First-principles data

r²SCAN ΔSCF on r²SCAN+rVV10 geometries predicts that a surface Si atom (bonded to H and 3 O; 1.4 Å below the adsorbate-free surface's top heavy atom) beside reacted SiH3(NiPr2) (split into C6H16NSi (on O) and H (on Si)) on dried amorphous SiO2 substrate with exposed, strained silicon sites and 1.4 × 10¹⁴ free OH groups per cm² (areal coverage of 0.69 per square nanometer) (remark: its lab check passed, but had no case like this; one small patch, and a learned potential made the glass; the surface is metastable, as it has a lower form; other products may be lower) has a core-level Si 2p3/2 binding energy (from the vacuum level of the adsorbate-free surface, calibrated to one measured line) of 108.45 eV, a core-level Si 2p3/2 binding-energy shift (relative to the substrate's own line) of -0.36 eV, an initial-state part of the Si 2p3/2 shift (relative to the substrate's own line) of -0.38 eV and a final-state (screening) part of the Si 2p3/2 shift (relative to the substrate's own line) of 0.02 eV. HSE06 ΔSCF on r²SCAN+rVV10 geometries predicts that a surface Si atom (bonded to H and 2 Si, and to C of the adsorbate; 1.4 Å below the adsorbate-free surface's top heavy atom) beside reacted MeCHO (inserted into a surface Si-Si bond) on Si(100)-2×1 surface saturated with H–Si–Si–OH dimers, all oriented the same way within a row (areal coverage of 0.85 per square nanometer) (remark: other products may be lower) has a core-level Si 2p3/2 binding energy (from the vacuum level of the adsorbate-free surface, calibrated to one measured line) of 104.04 eV and a core-level Si 2p3/2 binding-energy shift (relative to the substrate's own line) of 0.36 eV.